DFT results

When a neutral Ag vacancy (site 2 of 5) in Ag5CuSn2 [Fmm2] (32-atom cell) is calculated with vdW-DF, the mean density of states in a window of roughly ±0.4 eV centred on E_F is 0.285 states/eV per atom.